First-principles data

formula; case; method; remark; result
Mo growth on Mo(110) by thermal ALD, half-cycle A: Mo(C6H6)(CO)3, half-cycle B: N2O; doses: 10 Pa for 2 s then 100 Pa for 10 s, with 5 s purges; a mean-field microkinetic model on optB88-vdW//rev-vdW-DF2 (worse than guessing on published processes); "this model missed its lab check; the model has no sink for the precursor's carbon, so any that stays limits growth; saturation is unsure, as dense layers rebuild the surface; no growth of Mo, with solid MoO2 favoured; that may be false, as this functional puts deposition too far uphill; the precursor alone deposits more if its residues can form a compound; the lack of growth may be false, as a ligand can't leave in the model; a gap in growth may be false, as a full layer can jam in the model"; net growth per cycle of molybdenum at a deposition temperature of 300 °C 0.00 atoms/nm²
thermal ABC-type ALD of MoSi2 (A = MoOCl4, B = SiH4, C = H2) on Si-terminated tetragonal MoSi2(112); doses: 10 Pa for 2 s then 100 Pa for 10 s then 100 Pa for 10 s, with 5 s purges; a mean-field microkinetic model on RPBE//rev-vdW-DF2 (worse than guessing on published processes); "this model missed its lab check; some by-products' volatility is assumed; saturation is unsure, as dense layers rebuild the surface; no growth of MoSi2, with solid SiO2 favoured; that may be false, as this functional puts deposition too far uphill"; "net growth per cycle of molybdenum at a deposition temperature of 100 °C -0.016 atoms/nm²; net growth per cycle of silicon at a deposition temperature of 100 °C -0.031 atoms/nm²"
thermal AB-cycle ALD of Mo3Si (A = MoCl5, B = SiH3Cl) on Si-terminated Mo3Si(110); doses: 10 Pa for 2 s then 100 Pa for 10 s, with 5 s purges; a mean-field microkinetic model on optB88-vdW//rev-vdW-DF2 (worse than guessing on published processes); "this model missed its lab check; some by-products' volatility is assumed; etching; that may be false, as this functional puts deposition too far uphill; the amount may depend on the film's assumed reach; etching may be this functional's error"; "net growth per cycle of molybdenum at a deposition temperature of 400 °C -5.4 atoms/nm²; net growth per cycle of silicon at a deposition temperature of 400 °C -1.8 atoms/nm²"